Calculated properties

Task: estimate the HSEsol result for NiCoLa2Ca (Pm, #6).
Answer: volume per atom 25.2 Å3/atom

Q: What does MACE-MPA-0 (machine-learned potential) give for SnTaBa2O6 (P4/mmm, #123)?
A: The elastic stiffness coefficient c44 is 66.91 GPa, the VRH Poisson's ratio is 0.210, the polycrystalline P-wave velocity is 5.131 km s⁻¹, the transverse sound velocity v_t of the polycrystalline aggregate is 3.109 km s⁻¹ and the Debye temperature from elastic constants is 414.4 K.